Calculated properties

AuAl (P21/m), rearranged defect that replaces one Al with Cl, cell with β = 92° by RPBE + defect scattering theory (remark: not checked against measurements; less reliable, as a host atom has left its site) => isotropic average of the dilute-limit defect resistivity per at.% 27.4 μΩ cm per at.%